First-principles data

Crystal; Space group; Theory; Result
CsUTaO₆; Imma, no. 74; r2SCAN; "electron effective mass for density of states calculations 22 m0; 300 K effective density of conduction-band states NC 2.6e+21 cm⁻³; E_CB2 − E_CB1 0.00 eV; effective hole mass 2.6 m0; hole DOS effective mass 5.9 m0; valence band effective density of states Nv at 300 K 3.6e+20 cm⁻³"
RbCu₂HfCl₈; P1̄, no. 2; r²SCAN+U+rVV10; "Cu quadrupolar coupling constant CQ (absolute value) 35.5 MHz; highest pure quadrupole resonance frequency of copper 18.3 MHz; main component Vzz of the EFG tensor at Hf -18.4 ×10²¹ V/m²; Hf quadrupolar asymmetry parameter ηQ 0.23; Hf quadrupolar coupling constant CQ (absolute value) 1498 MHz; highest pure quadrupole resonance frequency of hafnium 319 MHz"
Th₂Ga; I4/mcm, no. 140; r2SCAN; "mean net atomic charge of Th from Bader analysis 0.60 e; mean net atomic charge of Ga from Bader analysis -1.20 e"
Sr2Ca3Mg4; P-3m1; r2SCAN; formation energy from the elements -0.03 eV atom⁻¹